First-principles data

| Formula | Case | Theory | Remark | Ru 3d5/2 core-level shift with respect to the substrate line [eV] |
|---|---|---|---|---|
| clean RuAl(110) | surface Ru atom (bonded to 6 Al and 4 Ru, and to Br of the adsorbate; 0.1 Å above the adsorbate-free surface's top heavy atom; one of 2 alike) beside reacted HBr (split into Br (on Al and Ru) and H (on Ru)), coverage = 1.00/nm2 | PBEsol ΔSCF on r2SCAN+rVV10 geometries | its lab check passed, but had no case like this; other products may be lower | 0.03 |